| formula | case | functional | calculated band gap [eV] | experiment |
|---|---|---|---|---|
| cyclohexasulfur (S) | under biaxial strain of +0.75% in the (0001) plane | PBEsol+D3 | 2.20 | unstrained S (Fddd): band gap = 2.65 eV (298 K) |